First-principles data

* Ti₃AlC(001)/a-HfO₂/Ti₃AlC(001) stack, Al atom (bonded to 1 Cl at 2.24 Å and 8 Ti at 2.66 to 3.20 Å; bonded to the added Cl; 0.3 Å into the electrode from the electrode's outer plane) at Cl on O's site (1.9 Å into the amorphous HfO2 from the electrode's outer plane) in a stack: PBEsol ΔSCF on r2SCAN geometries (remark: atoms' shifts narrowly missed their lab check; one small model of the interface; the stack's own moments are left out) Fermi-level-referenced Al 2p binding energy (calibrated with one measured line) 72.86 eV
* amorphous Al2O3 on amorphous In3GaZn2O8, added Al atom (bonded to 6 O at 1.84 to 2.23 Å; 6.5 Å into the amorphous In3GaZn2O8 from the interface) at Al on In's site with added H (charge +1; 6.9 Å into the amorphous In3GaZn2O8 from the interface) in a stack: r2SCAN ΔSCF on HSE06 geometries (remark: atoms' shifts narrowly missed their lab check; one small model of the interface; includes this model's interface dipole) Al 2p core-electron binding energy (CEBE) relative to E_v of amorphous In₃GaZn₂O₈, after one-point calibration to experiment 72.86 eV
* amorphous In₂O₃ with an amorphous HfO₂ overlayer, added Al atom (bonded to 5 O at 1.84 to 1.91 Å; 0.3 Å into the amorphous In2O3 from the interface) at Al on In's site with added H (charge +1; 1.0 Å into the amorphous HfO2 from the interface) in a stack: r2SCAN ΔSCF on HSE06 geometries (remark: atoms' shifts narrowly missed their lab check; one small model of the interface) Al 2p core-electron binding energy (CEBE) relative to E_v of amorphous In₂O₃, after one-point calibration to experiment 72.49 eV
* TaN(001)/a-Al₂O₃/TaN(001) stack, Al atom (bonded to 6 O at 1.83 to 2.06 Å; 5.4 Å into the amorphous Al2O3 from the electrode's outer plane) in a stack: r2SCAN ΔSCF (remark: atoms' shifts narrowly missed their lab check; one small model of the interface; the stack has a lower, rebuilt form; the oxide's binding energies are probably too high) Fermi-level-referenced Al 2p binding energy (calibrated with one measured line) 76.68 eV